Calculated properties

gaseous [InCl2(OEt)]2 was studied in PBE0-D3(BJ), where its interatomic distance between the central indium atom and the chlorine atom of the ligand equals 2.309 angstrom, its smallest In-O interatomic distance, central atom to ligand equals 2.111 angstrom, its max. In-O bond length (central atom to ligand) equals 2.114 angstrom, its intrinsic atomic orbital partial charge on the central indium equals 1.11 e, its central-atom In charge from Bader charge analysis equals 1.77 e and its interatomic distance between the two central atoms equals 3.270 angstrom.

one Rh adatom on free-standing monolayer 1T-PtSe2 with one Pt vacancy (where it lands from below) was studied in r²SCAN+rVV10 (remark: this method missed its lab check), where its out-of-plane position relative to the sheet center plane equals 0.16 angstrom.

Within CCSD(T)//ωB97X-D3(BJ), the gas-phase dissociative ionization e⁻ + Si(SiMe3)F2 → Si(SiMe3)F⁺ + F + 2 e⁻ (remark: not checked against measurements) is found to have a 0 K thermochemical limit for the reaction of 12.95 eV.

An O atom (neighbours Ga at 1.91 Å (which has 4 O), Zn at 2.04 Å (4 O), In at 2.19 Å (6 O), In at 2.34 Å (4 O); 2.81 Å from the defect) at an O vacancy (charge +1; the missing O was bonded to 1 In, 1 Ga and 2 Zn; nearest metals In at 1.9 Å, Zn at 2.3 Å, Zn at 2.4 Å, Ga at 2.7 Å and Zn at 3.6 Å) in a-InGaZnO4 at a low density of 5.24 g/cm³ was studied in LAK on r²SCAN geometries (remark: a learned potential made the glass; this form is never the stable one in HSE06), where its s-orbital spin population in the atom's PAW sphere equals 0.011 electrons and its p-orbital spin population in the atom's PAW sphere equals 0.048 electrons.

an isolated neutral H–K atom pair (lowest electronic state found, spin-unrestricted) was studied in scalar-relativistic r²SCAN (remark: spin-contaminated, so the true ground state's may differ), where its 2M_S at R = 0.1 Å equals 0.00, its 2M_S at R = 0.125 Å equals 0.00, its 2M_S at R = 0.15 Å equals 0.00, its 2M_S at R = 0.3 Å equals 0.00, its 2M_S at R = 0.35 Å equals 0.00 and its 2M_S at R = 0.5 Å equals 0.00.

Within ωB97M-V//ωB97X-D3(BJ), the gas-phase dissociation SnCl2(NCMe)⁺ → SnCl(NCMe) + Cl⁺ (NCMe: acetonitrile) (remark: not checked against measurements) is found to have a ΔE of dissociation at 0 K of 8.57 eV.

Heusler InCu2Sc was studied in RPBE + Boltzmann transport with electron-phonon scattering (remark: the same calculation in r2SCAN missed its lab check on Hall coefficients for a constant mean free path; may not be converged), where its ordinary low-field Hall coefficient R_H at 295 K (negative for electrons) equals 0.221 ×10⁻¹⁰ m³/C and its Hall mobility limited by electron-phonon scattering at T = 295 K equals 1.4 cm²/Vs.

Within PBE0-D3(BJ), gaseous InMe2(NiPr2) is found to have a dipole moment μ of 0.33 D, a highest occupied molecular orbital (HOMO) energy of -5.62 eV, a calculated E_LUMO − E_HOMO of 5.09 eV, a zero-point vibrational energy (ZPVE) of 696.1 kJ/mol, an absolute entropy at 298 K (standard state) of 531 J/(mol K) and a harmonic frequency of the strongest IR band of 3114 cm⁻¹.

Within ωB97M-V//ωB97X-D3(BJ), Ga(AsH3)⁻ formation by electron attachment to gas-phase GaCl(AsH3) with loss of a neutral chlorine atom (remark: not checked against measurements) is found to have a 0 K thermochemical limit for the reaction of 4.45 eV.

Within PBE0-D3(BJ)/SMD//B3LYP-D4 with 12 explicit outer waters, the acid-base equilibrium Zn(CH2N5)(H2O)5⁺ = Zn(CH2N5)(OH)(H2O)2⁰ + 2 H2O + H⁺ in aqueous medium (ligand, in any protonation state: 5-aminotetrazolate) (remark: the same calculation in ωB97M-V/SMD missed its lab check; the method's mean absolute error on like measurements is 2.2 log units) is found to have a −log₁₀ K_a (T = 25 °C) of 4.2.

An O atom (neighbours In at 2.05 Å (which has 5 O), In at 2.15 Å (5 O), In at 2.31 Å (6 O), In at 2.54 Å (6 O); 2.59 Å from the defect) at an O vacancy (charge +2; the missing O was bonded to 3 In and 1 Zn; nearest metals In at 2.4 Å, In at 2.5 Å, Zn at 2.7 Å, In at 2.9 Å and Zn at 3.1 Å) in amorphous InGaZnO_x (In/Ga/Zn molar ratio 5/1/6) was studied in r²SCAN (remark: such values missed their lab check; a learned potential made the glass; the sign means little, as η is near 1), where its ¹⁷O quadrupolar coupling constant C_Q equals 3.73 MHz and its EFG asymmetry parameter η equals 0.94.

C_Si in the surface plane of C54-TiSi2(111) (Si termination) (axes a < b < c, C relaxes off the site) was studied in rev-vdW-DF2 (remark: the clean surface is partly reconstructed), where its perpendicular height of carbon measured from the outermost atoms of the clean surface equals -0.70 angstrom, its off-center displacement of C equals 1.00 angstrom, its minimum C–Si interatomic distance equals 1.86 angstrom, its minimum C–Ti interatomic distance equals 2.25 angstrom, its Bader charge on C equals -2.12 e and its maximal displacement magnitude among host atoms equals 0.31 angstrom.

Within r²SCAN, AlRu in Pm-3m (in compression along [100], other stresses relaxed) is found to have a length of the most stretched Ru–Ru bond at 0% compressive strain of 2.981 angstrom, a length of the most stretched Ru–Ru bond at 0.8% compressive strain of 2.989 angstrom, a length of the most stretched Ru–Ru bond at 2% compressive strain of 3.000 angstrom, a length of the most stretched Ru–Ru bond at 4% compressive strain of 3.021 angstrom, a length of the most stretched Ru–Ru bond at 6% compressive strain of 3.041 angstrom and a length of the most stretched Ru–Ru bond at 8% compressive strain of 3.061 angstrom.

Within ωB97X-D3(BJ), gaseous BH(OH)2 (name: dihydroxyborane) is found to have a net atomic charge of boron in the Hirshfeld scheme of 0.24 e, a partial charge (Hirshfeld) of the lone H on central B of -0.06 e, a minimum Hirshfeld fragment charge q(OH) of one hydroxo ligand of -0.10 e and a most positive Hirshfeld fragment charge of a hydroxo (OH) ligand of -0.09 e.

Within transition-state theory on RPBE//r²SCAN+rVV10, the ligand transfer F* + Al(CH3)3 → CH3* + AlF(CH3)2, which hands CH3 to the added Al atom (originally bonded to 5 F) on α-AlF3(01-12) plus one AlF3 unit (1.92 nm² cell) (remark: r2SCAN+rVV10 missed its lab check on barriers; a higher saddle may lie on the way; much of the barrier may be the way back from a partly reacted state; the barrier may be largely the molecule's release from another site; the products lie above the transition state) is found to have a log10 of the reaction rate per free site (s⁻¹) from the gas at 1 Torr and 350 °C of -2.9, a log10 of the rate coefficient in s⁻¹ for crossing the activation barrier from the adsorbed state, 150 °C of 4.6, a log10 of the rate coefficient in s⁻¹ for crossing the activation barrier from the adsorbed state, 250 °C of 6.5 and a log10 of the rate coefficient in s⁻¹ for crossing the activation barrier from the adsorbed state, 350 °C of 7.8.

Within LC-ωPBE-D3(BJ)/SMD//B3LYP-D4, the aqueous oxidation of the Si-H bond of Si(OSiH3)3-H (a cluster model of silicon's native oxide) by H2O2 with HCl (3 further explicit waters, etchant at 1 mol/L, its parts already together, multistep oxidation) (remark: this method missed its lab check; in ωB97M-V/SMD it lies below a neighboring minimum, so is no barrier from that side) is found to have a relative Gibbs energy of TS1 (Si-O bond forming and H transfer, 25 °C, separated reactants taken as zero) of 84.0 kJ/mol.

Within GGA-PBEsol, Mo5Ge3 in I4/mcm (r2SCAN structure) is found to have an average Fermi velocity of 3.23 ×10⁵ m/s.

W on In's site with added H near the interface of amorphous Al2O3 on amorphous In3GaZn2O8 (2.5 Å into the amorphous In3GaZn2O8 from interface 1) was studied in HSE (remark: one site in one model), where its net spin magnetic moment in charge state +3 equals 1 Bohr magnetons and its largest atomic Hirshfeld spin population, on W, charge state +3 equals 0.72 Bohr magnetons.

cyclo[C(CHCH)CHCHCHCHCH] adsorbed on Ru(0001) was studied in rev-vdW-DF2 (remark: this method missed its lab check), where its formation energy relative to CH4(g) and H2(g) equals 5.54 eV.

H substituting for F (H_F) in rhombohedral YOF in R-3m was studied in DD-RSH-CAM, where its d_min(H–O), q = +2 equals 0.95 angstrom, its off-centre displacement of the H atom at charge +2 equals 2.01 angstrom, its d_min(H–Y), q = 0 equals 2.40 angstrom, its off-centre displacement of the H atom at charge 0 equals 0.06 angstrom, its d_min(H–Y), q = -1 equals 2.35 angstrom and its off-centre displacement of the H atom at charge -1 equals 0.04 angstrom.

monolayer GeSe in the SnS structure (at -2% strain along the zigzag axis with the other axis held, relaxed from a polar start) was studied in GGA-PBEsol (remark: not checked against measurements), where its VBM relative to the vacuum level above equals -4.071 eV and its E_C − E_vac,top equals -3.500 eV.

Within PBE0-D3(BJ), the gas-phase reaction NiHCl → Ni + HCl is found to have a magnitude of the imaginary vibrational frequency at the first-order saddle point of 508 cm⁻¹, a d_TS(Ni-H), breaking bond of 1.546 angstrom, a d_TS(Ni-Cl), breaking bond of 2.294 angstrom and an internuclear distance of the partially formed Cl-H bond in the activated complex of 1.570 angstrom.

Within transition-state theory on r²SCAN+rVV10, (benzene)(1,3-cyclohexadiene)ruthenium adsorbed on a full inhibitor layer of (dimethylamino)trimethylsilane (bound by SiMe3(NMe2) + H* → SiC3H9* + C2H7N; 2.8 per nm²), less one molecule per cell, on amorphous SiO2 with 4.1 OH/nm² (1.45 nm² cell, gas at 10 Pa) (remark: not checked against measurements; one patch of a glass that a learned potential made; the slab has a lower form; with estimated vibrations) is found to have a log10 of the equilibrium fractional coverage of the molecular (non-dissociated) precursor state at 250 °C, ignoring its reactions of -8.0.

pseudomorphic V on Mo(110) was studied in r²SCAN+rVV10 (remark: this method missed its lab check on wetting), where its energy per atom to add ML 1, referenced to strain-free bulk metal (negative if wetting) equals -0.20 eV, its ΔE_f (ML 2) per atom vs. unstrained bulk metal equals -0.17 eV, its ΔE_f (ML 3) per atom vs. unstrained bulk metal equals -0.05 eV, its γ(1 ML/substrate) − γ(bare substrate), with μ_metal = E_bulk equals -0.45 J/m2, its first-layer binding energy per atom with respect to isolated gas-phase atoms (positive if bound) equals 5.11 eV and its burial energy per atom of the first monolayer, below the substrate's top layer equals -0.18 eV.

Within r²SCAN, a C dangling bond (backed by three Si, a C adatom over a second-layer C) near the interface of nitrided SiO2 on the polar faces of 4H-SiC (0.5 Å into the amorphous SiO2 from interface 1, the Si face, (0001), of 4H-SiC against nitrided SiO2, total charge +1, reaction: C-H + H on an anion → bare C + H2) (remark: one path at one site in one model; the bonds that change differ from those named; an end point may not be fully relaxed; more than one step, with one saddle converged; the same calculation in HSE06 missed its lab check) is found to have a backward barrier of 0.98 eV.

The reaction Mo(cht)(CO)3 → C10H7MoO3* + H* (by C-H scission; Mo(cht)(CO)3 = tricarbonyl(cycloheptatriene)molybdenum) at a full inhibitor layer of acetic acid (bound by AcOH → C2H3O2* + ½ H2; 7.4 per nm²), less one molecule per cell, on clean W(110) (1.48 nm² cell, gas at 10 Pa) was studied in transition-state theory on optB88-vdW//r²SCAN+rVV10 (remark: not checked against measurements; a lower path may exist; a product has no bond to the surface, and might desorb; with estimated vibrations), where its log10 of the site-normalised net rate (s⁻¹) at 150 °C, parallel reactions not considered equals -32.6, its log10 of the site-normalised net rate (s⁻¹) at 250 °C, parallel reactions not considered equals -27.3 and its log10 of the site-normalised net rate (s⁻¹) at 350 °C, parallel reactions not considered equals -23.6.

gaseous Al(CH3CH(CH2)CH3)F2 (10 Pa in 100 Pa of N2) was studied in unimolecular rate theory on PBE0-D3(BJ) (remark: the same calculation in ωB97M-V missed its lab check on main-group rates; faster routes may be missing), where its base-10 logarithm of the total one-step unimolecular dissociation rate in s⁻¹ at 100 °C equals -8.1, its base-10 logarithm of the total one-step unimolecular dissociation rate in s⁻¹ at 200 °C equals -3.6, its base-10 logarithm of the total one-step unimolecular dissociation rate in s⁻¹ at 300 °C equals -0.6, its base-10 logarithm of the total one-step unimolecular dissociation rate in s⁻¹ at 400 °C equals 1.6 and its temperature at which the overall one-step unimolecular dissociation rate reaches 0.01 s⁻¹ equals 250 °C.

An O atom (bonded to 4 Zn at 1.93 to 2.28 Å; 1.4 Å into the amorphous InGaZn4O7 from the interface) in a stack of a-Al2O3-coated a-InGaZn4O7 was studied in r²SCAN ΔSCF on HSE06 geometries (remark: atoms' shifts narrowly missed their lab check; one small model of the interface), where its oxygen 1s binding energy minus its average over the interior of the amorphous InGaZn4O7 layer equals -0.40 eV.

Within r²SCAN, an O atom (bonded to 3 In at 2.07 to 2.14 Å) in glassy In2O3 (defect-free, quenched sample 1) (remark: such values missed their lab check; a learned potential made the glass) is found to have a ¹⁷O quadrupolar coupling constant C_Q of -4.07 MHz and an EFG asymmetry parameter η of 0.89.

Within optB88-vdW//rev-vdW-DF2, CH3CH on the mixed cobalt/silicon-terminated CoSi (100) surface (remark: the same calculation in rev-vdW-DF2 missed its lab check) is found to have a formation energy relative to CH4(g) and H2(g) of 1.32 eV.

a rearranged form of fluorinated β-Ga2O3(010), with terminal F and bridging F, after adsorbing 1.5 HF per nm² (1.37 nm² cell) was studied in r²SCAN+rVV10 (remark: a rebuilt layer, which a real surface needn't reach), where its broken back-bond count per simulation cell equals 1.

Within TASK on r²SCAN geometries, the 4H polytype of SiC (P6₃mc) in which gallium occupies 1.56% of the carbon sites (7.6×10²⁰ dopants per cm³) (periodic array of neutral dopants, site beside 4 Si (hexagonal), at the undoped r2SCAN lattice, site symmetry 3m, no spin-orbit coupling) (remark: not checked against measurements; another form is close in energy, and other methods may prefer it) is found to have a band velocity relative to the undoped band's (corrected for the array's band folding, valence band, at the level that one hole per dopant would reach) of 0.93, an unfolded VB spectral weight retention at the one-hole-per-dopant level of 78 %, a share of the band on Ga (valence band, at the level that one hole per dopant would reach) of 0.6 % and a share of the band on the replaced atom before doping (valence band, at the level that one hole per dopant would reach) of 1.2 %.